DFT results

## monoclinic Ba4Pt [P2/m]
GAM results
formation energy: -0.29 eV per atom

## hexagonal Li6InSn [P-6m2]
AM05 results
formation energy: -0.26 eV per atom

## tetragonal Ti3Mo2Cu [P4/mmm]
EAM (force field) results
volume: 16.0 Å³ per atom

## monoclinic Li6YLuAs4 [C2/m]
PET-OMAD-S (machine-learned potential) results
formation energy: -0.96 eV per atom

## orthorhombic Ru2ZnAl3 [Cmmm]
PBEsol results
remark: without LO-TO splitting
highest zone-center phonon: 367 cm⁻¹

## Cd4HgTe5 [R3m]
MS-B86bl results
hole mass (harmonic mean over directions): 0.089 m_e

## rhombohedral CdB2GeO6 [R-3]
GAM results
electron effective mass: 0.49 electron masses

## orthorhombic CsH2I [Pmmn], +2.4% equibiaxial strain in (001), other strain components zero
PBEsol results
energy relative to the unstrained cell: 2.109 meV/atom
mean in-plane stress, positive in tension: 0.438 GPa

## BaCrF6 [R-3]
SevenNet-0 (machine-learned potential) results
elastic constant C44: 18.19 GPa
Poisson's ratio (Hill average): 0.164
longitudinal speed of sound in a polycrystal: 2.822 km/s
transverse speed of sound in a polycrystal: 1.790 km/s
elastic Debye temperature: 216.2 K

## rhombohedral Li4BaSb2 [R-3m]
HSE06 results
volume: 24.5 Å³ per atom

## β-Ge3N4 [P63/m], +3.6% shear deformation between [1-100] and [11-20]
EV93 results
calculated band gap: 2.53 eV

## orthorhombic SrLuCuS3 [Cmcm]
r2SCAN results
formation energy: -1.95 eV per atom